First-principles data

We ran r²SCAN on LiCaN (lithium calcium nitride) in Pnma and found that its calculated density is 2.39 g cm⁻³, its decomposition energy (negative if stable) is -37 meV/atom and its E<sub>coh</sub> per atom is 3.59 eV/atom.
We ran vdW-DF3-opt2 on CaRuB in P4/nmm and found that its calculated density is 4.05 g cm⁻³, its decomposition energy (negative if stable) is -4 meV/atom and its N(E<sub>F</sub>) is 0.58 per eV per atom.
We ran r²SCAN on Ni<sub>3</sub>ZnC (nickel zinc carbide) in Pm-3m and found that its calculated density is 8.06 g cm⁻³, its decomposition energy (negative if stable) is 108 meV/atom and its N(E<sub>F</sub>) is 0.88 per eV per atom.
When Rb<sub>2</sub>PO<sub>3</sub> in C2/m is calculated with r2SCAN+rVV10, the calculated density is 3.54 g cm⁻³, the decomposition energy (negative if stable) is 43 meV/atom and the E<sub>coh</sub> per atom is 4.60 eV/atom.